Simulation summary

Compound	Symmetry	System	Functional	Remark	Substitutional energy [eV]
Si3C2	R-3m, No. 166	N(C) (site 2 of 2), 1 in 16	SevenNet-0 (machine-learned potential)	-	-1.00
Al2Fe4WV	P4/mmm, No. 123	Zn(Fe), 1 in 16	GGA-PBEsol	-	1.43
NbZr3N4	Cmmm, No. 65	S(N) (next to 1 Nb and 5 Zr), 1 in 16	PW91	doubtful: it includes the strain energy of another functional's geometry	2.64
NbZrHfN3	C2, No. 5	O(N) (site 1 of 3), 1 in 15	GGA-PBE	-	-1.59
ordered Ge0.5Si0.5O2	Cmmm, No. 65	Ga(Si), 1 in 4	LDA	-	4.54
IrO2	P42/mnm	Fe substituting for Ir, 1 in 8	r²SCAN	doubtful	-1.51
Co4NbTi	F-43m, No. 216	Al(Co), 1 in 16	MACE-MPA-0 (machine-learned potential)	-	-0.73
ordered Sr0.5Ca0.5TiO3	I-42m, No. 121	Na(Ca), 1 in 4	r2SCAN+D3(BJ)	doubtful: it includes the strain energy of another functional's geometry	4.94
SnSi5C6	P3m1	Sb substituting for Sn, 1 in 4	GGA-PBEsol	-	1.31
Sc2AgNaTe2Se2	P4/mmm, No. 123	Mg(Ag), 1 in 4	PET-OMat-S (machine-learned potential)	-	-1.69
Cu2ZnSiSe4	I-4	In substituting for Zn, 1 in 4	PET-OMAD-S (machine-learned potential)	-	0.90
FeSi-type ruthenium monosilicide	P213, No. 198	Fe(Ru), 1 in 32	r²SCAN	-	0.99
ordered Hf0.25Zr0.75O2	Amm2, No. 38	Ta(Zr) (site 1 of 2), 1 in 6	LDA	doubtful: it includes the strain energy of another functional's geometry	3.38
Ba5Si3	P4/ncc, No. 130	As(Si) (next to 1 Si), 1 in 12	MACE-MPA-0 (machine-learned potential)	-	-1.32
NbSSe	P-6m2	Bi substituting for Nb (next to 6 S), 1 in 8	rVV10	doubtful: it includes the strain energy of another functional's geometry	3.78
GeFe2O4	I41/amd, No. 141	Sb(Ge), 1 in 4	GGA-PBEsol	-	1.81
ordered Hg0.5Zn0.5Se0.5Te0.5	Pmm2, No. 25	Br(Te), 1 in 8	GGA-PBE	-	-0.22
In2Al2AsSb3	Pmm2	Mg substituting for In (next to 2 As and 2 Sb), 1 in 8	GGA-PBEsol	-	-0.02
MoHfSi2C4	P3m1, No. 156	W(Mo), 1 in 4	r²SCAN	-	0.02
MgLu2S4	I41/amd	Cd substituting for Mg, 1 in 4	GGA-PBE	doubtful: it includes the strain energy of another functional's geometry	1.58
ordered Ge1.5Si1.5N4	Imm2, No. 44	B(Si) (6-fold site), 1 in 6	LDA	doubtful: it includes the strain energy of another functional's geometry	3.57
fluorite-type CoSi2	Fm-3m	Sb substituting for Si, 1 in 16	optB88-vdW	doubtful: it includes the strain energy of another functional's geometry	1.65
Ga4AsN3	P-43m, No. 215	Ge(Ga), 1 in 16	PET-OMat-S (machine-learned potential)	-	0.76
Mg2TiGeO6	R3	In substituting for Ti, 1 in 4	r²SCAN	doubtful: it includes the strain energy of another functional's geometry	7.17
Ge5Si	P21, No. 4	B(Si), 1 in 4	GGA-PBE	doubtful: it includes the strain energy of another functional's geometry	0.92
disilicon dinitride oxide	Cmc21, No. 36	Al(Si), 1 in 12	PET-OMat-S (machine-learned potential)	doubtful: the cell isn't fully relaxed	0.56
w-boron nitride	-	S(N), 1 in 18	GGA-PBE	-	8.25
SrCu2S2	I4/mmm	P substituting for S, 1 in 10	SevenNet-l3i5 (machine-learned potential)	-	0.62
Mg2GeSiN4	P21	Al substituting for Si, 1 in 4	MACE-MPA-0 (machine-learned potential)	-	1.16
MoTiSe2Te2	P3m1, No. 156	Bi(Te) (next to 3 Ti), 1 in 8	PET-OMat-S (machine-learned potential)	doubtful: it includes the strain energy of another functional's geometry	0.85
Ge2SbGaTe5	P3m1, No. 156	Zn(Ga), 1 in 4	PET-OMat-S (machine-learned potential)	doubtful: it includes the strain energy of another functional's geometry	-0.03
ordered Ga0.5Al0.5P	P3m1, No. 156	Sn(P) (next to 3 Al and 1 Ga), 1 in 18	SevenNet-l3i5 (machine-learned potential)	-	2.06